r2SCAN gives substitutional Cr in gold [Fm-3m] (remark: not checked against measurements) an E_sol(Cr) vs. bulk Cr of -0.30 eV.
r2SCAN+rVV10 gives one Cl2 molecule in TiSi2O6 in non-crystalline form (lowest-energy site in one cell, centered 3.08 Å from the nearest atom of the pristine glass, shortest contact Cl–Ti 2.97 Å) (remark: not checked against measurements; a learned potential made the glass; for the intact gas, which may also react with the glass) a ΔE_sol (free gas → dissolved state, negative if exothermic) of -0.71 eV and a ZPE correction to the solution energy of 0.02 eV.
r2SCAN predicts that Ir interstitial in hydrogenated amorphous silicon carbonitride (a-SiCN:H, 21 at.% H) (q = +2 e, Fermi level in mid-gap, arithmetic mean over the global-minimum sites of the cells) (remark: not checked against measurements; the glass is a bond-switching model; the guest binds to a flaw of the glass in some cells; the glass settled further in some cells; an electronic state is unsure) has a solution energy with bulk iridium as the reference state of 1.73 eV and a solution energy with a gas-phase Ir atom as reference of -5.37 eV.
DD-PBE0 on r2SCAN geometries gives interstitial Ag in amorphous SiBCN containing 8% H (q = +1 e, Fermi level in mid-gap, arithmetic mean over the global-minimum sites of the cells) (remark: not checked against measurements; the glass is a bond-switching model; the guest binds to a flaw of the glass in some cells; the glass settled further in some cells) a solution energy with a gas-phase Ag atom as reference of -1.50 eV.
r2SCAN gives Cl at an interstitial site in iridium monosilicide [Pnma] (most stable interstitial site, Cl with 1 Si + 3 Ir neighbours, Si host atoms relaxed away from ideal sites, relative to gas-phase Cl2) (remark: not checked against measurements; the small cell strains the interstitial, raising its energy) an E_sol (no ZPE) of 4.76 eV and a ZPE-corrected solution energy of 4.81 eV.
PBEsol on r2SCAN geometries predicts that a Cr substitutional on Si in molybdenum disilicide [I4/mmm] (remark: not checked against measurements; may not be converged with the cell's size) has a solution energy of Cr relative to bulk Cr and bulk Si of 2.77 eV.
optB86b-vdW on r2SCAN geometries gives Mn at an interstitial site in molybdenum monocarbide [P-6m2] (remark: not checked against measurements) an E_sol(Mn) vs. bulk Mn of 5.69 eV.
RPBE on r2SCAN geometries predicts that Mn on N's site in TaN [P-62m] (remark: not checked against measurements; may not be converged with the cell's size) has a dissolution energy of Mn with bulk Mn and N2 as reference states of 6.11 eV.
r2SCAN+rVV10 on r2SCAN geometries gives an Ga atom inserted into amorphous Ta2O5 (q = +1 e, Fermi level in mid-gap, arithmetic mean over the global-minimum sites of the cells) (remark: not checked against measurements; a learned potential made the glass) a solution energy with bulk gallium as the reference state of -0.69 eV and a solution energy with a gas-phase Ga atom as reference of -3.72 eV.
RPBE on rescaled r2SCAN geometries predicts that I bound to the Ru vacancy in ruthenium aluminide [Pm-3m] (I coordination: 7 Ru + 7 Al, one Al shifted from Al site to Ru site, includes vacancy creation, I source: HI (H2 evolved), reference for removed Ru: pure element) (remark: not checked against measurements) has an E_sol (no ZPE) of 4.21 eV and a dissolution energy with r2SCAN zero-point correction of 4.24 eV.
RPBE on rescaled r2SCAN geometries gives S bound to the Al vacancy in Al3Ni2 [P-3m1] (lowest-energy Al site, S coordinated by 5 Ni and 6 Al, vacancy formation energy included, S from H2S releasing H2, Al referenced to the pure element) (remark: not checked against measurements) an E_sol (no ZPE) of 1.92 eV and a dissolution energy with r2SCAN zero-point correction of 1.83 eV.
PBEsol on r2SCAN geometries predicts that an Ir substitutional on Ru in Al3Ru2 [I4/mmm] (remark: not checked against measurements) has a solution energy of Ir relative to bulk Ir and bulk Ru of -0.70 eV.
PBEsol on r2SCAN geometries gives a Re substitutional on Mo in molybdenum mononitride [Pnma] (chemical potentials bounded by the elemental phases or spontaneous vacancy formation, competing compounds not considered) (remark: not checked against measurements; the perfect host can distort, which makes this less sure) a defect formation energy of dissolved Re, Mo-rich chemical potentials, bulk Re reference of 1.37 eV and a defect formation energy of dissolved Re, N-rich chemical potentials, bulk Re reference of 0.30 eV.
RPBE on r2SCAN geometries predicts that interstitial Si in Hf [P63/mmc] (remark: not checked against measurements) has an E_sol(Si) vs. bulk Si of 0.72 eV.
PBEsol on r2SCAN geometries predicts that an Na atom inserted into amorphous Hf41Si11N48 (seeded in the largest open-volume sites and relaxed, site-averaged) (remark: not checked against measurements; a learned potential made the glass) has a solution energy with bulk sodium as the reference state of 0.37 eV.
PBEsol on r2SCAN geometries gives a Rh substitutional on Si in nickel disilicide [Fm-3m] (chemical potentials bounded by the elemental phases or spontaneous vacancy formation, competing compounds not considered) (remark: not checked against measurements; may not be converged with the cell's size) a defect formation energy of dissolved Rh, Ni-rich chemical potentials, bulk Rh reference of -1.60 eV and a defect formation energy of dissolved Rh, Si-rich chemical potentials, bulk Rh reference of -0.92 eV.
PBEsol on rescaled r2SCAN geometries gives S trapped at a vacancy of Al in TiAl3 [I4/mmm] (the lowest of the inequivalent Al sites, S next to 4 Ti and 8 Al, including the vacancy's formation, S taken from H2S with release of H2, removed Al referred to the pure element) (remark: not checked against measurements) an E_sol (no ZPE) of -0.19 eV and a dissolution energy with r2SCAN zero-point correction of -0.29 eV.
r2SCAN predicts that a Ca substitutional on Rh in rhodium silicide [Pnma] (remark: not checked against measurements) has a solution energy of Ca relative to bulk Ca and bulk Rh of 3.61 eV.
PBEsol on r2SCAN geometries gives Zr on Mo's site in MoP [P-6m2] (remark: not checked against measurements) a solution energy of Zr relative to bulk Zr and bulk Mo of -0.66 eV.
HSE06 on r2SCAN geometries gives an Sn atom inserted into amorphous La2O3 (q = +4 e, Fermi level in mid-gap, arithmetic mean over the global-minimum sites of the cells) (remark: not checked against measurements; a learned potential made the glass; the glass settled further in some cells; this method may prefer other sites) a solution energy with a gas-phase Sn atom as reference of -3.26 eV.
RPBE on rescaled r2SCAN geometries gives N at an interstitial site in AlCTi2 [P6_3/mmc] (energetically preferred site, N with 3 Al and 2 Ti neighbors, NH3 as the N source, H2 released) (remark: not checked against measurements) an E_sol (no ZPE) of 0.01 eV and a dissolution energy with r2SCAN zero-point correction of -0.39 eV.
r2SCAN gives a Cr substitutional on Si in titanium disilicide [Cmcm] (energetically preferred site among the inequivalent ones) (remark: not checked against measurements) a solution energy of Cr relative to bulk Cr and bulk Si of 0.92 eV.
RPBE on rescaled r2SCAN geometries predicts that Cl trapped at a vacancy of Nb in Nb2N [P-31m] (Cl next to 5 Nb and 4 N, including the vacancy's formation, Cl taken from HCl with release of H2, removed Nb referred to the pure element) (remark: not checked against measurements) has an E_sol (no ZPE) of 4.13 eV and a dissolution energy with r2SCAN zero-point correction of 4.12 eV.
r2SCAN predicts that an Pt atom inserted into amorphous Al2O3 (q = +4 e, Fermi level in mid-gap, arithmetic mean over the global-minimum sites of the cells) (remark: not checked against measurements; a learned potential made the glass; charge or spin leaves the guest in some cells; an electronic state is unsure) has a solution energy with bulk platinum as the reference state of 9.33 eV and a solution energy with a gas-phase Pt atom as reference of 3.67 eV.
r2SCAN gives O trapped at a vacancy of Ti in Ti3SiC2 [P63/mmc] (the lowest of the inequivalent Ti sites, O next to 3 Ti, one Si atom moved from its own site to a site of Ti, including the vacancy's formation, O taken from H2O with release of H2, removed Ti referred to the pure element) (remark: not checked against measurements) an E_sol (no ZPE) of 3.28 eV and a ZPE-corrected solution energy of 3.06 eV.
optB86b-vdW on r2SCAN geometries predicts that Ni on Ta's site in Ta4N3 [I4/mmm] (vacancy-ordered rock-salt structure, the lowest of the inequivalent sites) (remark: not checked against measurements) has a solution energy of Ni relative to bulk Ni and bulk Ta of 1.54 eV.
r2SCAN gives a Cr substitutional on Ta in N6Ta5 [P6_3/mcm] (energetically preferred site among the inequivalent ones) (remark: not checked against measurements; the ideal crystal is unstable in this method) a solution energy of Cr relative to bulk Cr and bulk Ta of 0.15 eV.
optB86b-vdW on r2SCAN geometries predicts that a Mn substitutional on Ti in CNTi2 [I4_1/amd] (ordered alloy) (remark: not checked against measurements) has a solution energy of Mn relative to bulk Mn and bulk Ti of 3.28 eV.
RPBE on r2SCAN geometries gives K on W's site in W2C [P-31m] (remark: not checked against measurements) a solution energy of K relative to bulk K and bulk W of 5.56 eV.
r2SCAN predicts that an extra Pd atom in amorphous WSi2 (relaxed from the largest voids, mean over sites) (remark: not checked against measurements; a learned potential made the glass) has a solution energy with bulk palladium as the reference state of -0.98 eV.
r2SCAN+rVV10 predicts that one He atom in MgAl2O4 in non-crystalline form (lowest-energy site in one cell, centered 2.5 Å from the nearest atom of the pristine glass, shortest contact He–Mg 2.51 Å) (remark: not checked against measurements; a learned potential made the glass) has a ΔE_sol (free gas → dissolved state, negative if exothermic) of 0.05 eV and a ZPE correction to the solution energy of 0.04 eV.
PBEsol on r2SCAN geometries gives a K substitutional on Sc in scandium trialuminide [Pm-3m] (remark: not checked against measurements) a solution energy of K relative to bulk K and bulk Sc of 3.86 eV.